First-principles data

Crystal  Symmetry  Functional  net spin moment [Bohr magnetons per atom]
TaV2O6  P4_2/mnm, #136  r2SCAN  0.33